Calculated properties

At the DFT-r2SCAN level, Ba2Al2Te5 in P1, triclinic shows a heat of formation of -1.16 eV atom⁻¹.
According to r2SCAN+rVV10, ScIn3S6 in Pmm2, orthorhombic has a heat of formation of -1.12 eV atom⁻¹.
At the DFT-r2SCAN level, ScGeBO5 in Cmme, orthorhombic shows a heat of formation of -2.57 eV atom⁻¹.
At the DFT-r2SCAN level, KNa2NiO2 in I4/mmm, tetragonal shows a heat of formation of -1.22 eV atom⁻¹.
At the r2SCAN+rVV10 level, ZnHfRuO6 in P321, trigonal shows a heat of formation of -2.00 eV atom⁻¹.
According to r2SCAN+rVV10, In2SiSe5 in P-1, triclinic has a heat of formation of -0.61 eV atom⁻¹.
At the DFT-HSE06 level, AgMg2F6 in P42/mnm, tetragonal shows a heat of formation of -2.81 eV atom⁻¹.
According to DFT-r2SCAN, ScNi3H in Pm-3m, cubic has a heat of formation of -0.34 eV atom⁻¹.
According to DFT-r2SCAN, Fe2AlSn in Fm-3m, cubic has a heat of formation of 0.17 eV atom⁻¹.
According to DFT-r2SCAN, V15WFe32Al16 in Im-3m has a heat of formation of -0.25 eV atom⁻¹.
At the r2SCAN+rVV10 level, Mg3BiAs2P in P3m1, trigonal shows a heat of formation of -0.54 eV atom⁻¹.
According to DFT-r2SCAN, Ca3TiOS4 in P-1, triclinic has a heat of formation of -2.38 eV atom⁻¹.